SrTcH$_9$ [P6$_3$/mmc] by DFT (r2SCAN) -> average net Bader charge per Sr atom 1.63 e, average net Bader charge per Tc atom 1.01 e, average net Bader charge per H atom -0.29 e
TeOF$_2$ [P2$_1$] by r²SCAN+rVV10 -> average net Bader charge per Te atom 2.66 e, average net Bader charge per O atom -1.19 e, average net Bader charge per F atom -0.74 e
Mg2RhBi2 [I41/amd] by r²SCAN+rVV10 -> average net Bader charge per Mg atom 1.50 e, average net Bader charge per Rh atom -1.66 e, average net Bader charge per Bi atom -0.68 e
KLiSr2I6 [R3] by r²SCAN+rVV10 -> average net Bader charge per K atom 0.82 e, average net Bader charge per Li atom 0.92 e, average net Bader charge per Sr atom 1.56 e, average net Bader charge per I atom -0.81 e
CeMgInBr$_6$ [P$\bar{3}$1c] by r²SCAN+U -> average net Bader charge per Ce atom 2.00 e, average net Bader charge per Mg atom 1.72 e, average net Bader charge per In atom 0.79 e, average net Bader charge per Br atom -0.75 e
Sr$_9$In$_4$ [I4/m] by DFT (r2SCAN) -> average net Bader charge per Sr atom 1.15 e, average net Bader charge per In atom -2.49 e
Zr$_3$RuCu$_2$ [P4/mmm] by DFT (r2SCAN) -> average net Bader charge per Zr atom 1.37 e, average net Bader charge per Ru atom -1.63 e, average net Bader charge per Cu atom -1.24 e
TlGeTaS$_5$ [P$\bar{1}$] by DFT (r2SCAN) -> average net Bader charge per Tl atom 0.72 e, average net Bader charge per Ge atom 1.42 e, average net Bader charge per Ta atom 2.21 e, average net Bader charge per S atom -0.87 e